Formula & Space group & System & measured & Method & Remark & Result \\
\hline
ScTaO4 & P-1 & (010) surface, 15.3 Å film & - & HSE06 & - & calculated smallest valence-to-conduction band gap at the same k-point 3.391 eV \\
Bi2Sb4Se2Te7 & P1 & neutral Sb vacancy (site 3 of 4), 30-atom cell & - & PBE+D3(BJ) & doubtful & total magnetic moment per cell 0.249 μB; highest spin moment of any atom 0.038 μB \\
rhombohedral AsBiSe₂Te & R3m & 2D slab, 3-layer & - & r2SCAN+D3(BJ) & doubtful & electron affinity (EA) 5.02 eV \\
rhombohedral Ag₂Cl₆Re & R-3 & 2D slab, 2-layer & - & r2SCAN+rVV10 & - & electron affinity (EA) 5.24 eV \\
monoclinic AlN₄Sc₃ & C2/m & (010)-oriented surface, 4.6-Å-thick slab & - & PET-OMat-S (machine-learned potential) & - & E_surf 2.71 J m-2 \\
alpha-GeTe & R3m & As substituting for Te, 1 in 16 & - & r2SCAN & - & calculated HOMO-LUMO energy gap ΔEHL 0.000 eV \\
dititanium monoxide (Ti₂O) & - & thin film exposing the (10-10) face, ≈10 Å thick, Ti → Ge substitution at the outermost Ti sites & - & PBE & - & avg. NN distance rNN 2.123 Å; vertical height h between the lowest and highest atoms 9.503 Å; distance from a substituent to the closest unsubstituted atom of the slab 2.521 Å \\
YSc2In2N5 & R3m & neutral Y-on-In antisite (site 1 of 2), 30-atom cell, from the pure elements & - & MACE-MPA-0 (machine-learned potential) & - & defect formation energy -4.14 eV \\
wurtzite ZnS & P63mc & - & a = 3.814, c = 6.258 Å (hexagonal), density 4.09 g/cm³ (wurtzite 2H, X-ray density) & r2SCAN & - & cell length a 3.806 Å; cell parameter along the c axis 6.245 Å; crystallographic density Dx 4.130 g cm⁻³; avg. NN distance rNN 2.334 Å; shortest interatomic distance d_min 2.334 Å \\
C₂WZr & - & thin film exposing the (11-20) face, ~9 Å thick, indexed on the ordered crystal's axes, outermost W replaced by Mo & - & PBEsol & - & vacuum work function 3.75 eV \\
cubic GaO₆Sr₂V & Fm-3m & Cl_O defect, site fraction 1/24 & - & HSEsol & doubtful & calculated widest DOS gap near the Fermi level EF 2.263 eV \\
tetragonal Be₂SSe & P-4m2 & - & - & LAK & - & V/N 16.1 Å3/atom \\
Pb5Se2Te3 & C2/m & (010) surface, 9.5 Å film & - & PBEsol & - & electron affinity (EA) 3.79 eV \\
trigonal AlBN₂ & P3m1 & (11-20)-oriented surface, 7.1-Å-thick slab & - & HSEsol & - & calculated E_gap 3.70 eV \\
orthorhombic Ag₃Sb & Pmmn & Si_Sb defect, biaxial ε∥ = +1% on (010), 12.5% Si & - & PBEsol & - & DOS near EF (about ±0.4 eV) 0.275 states/eV per atom \\
monoclinic In₄SSe₂Te & Pm & 2D slab, 2-layer & - & PBE+D3(BJ) & doubtful & electron affinity (EA) 4.63 eV \\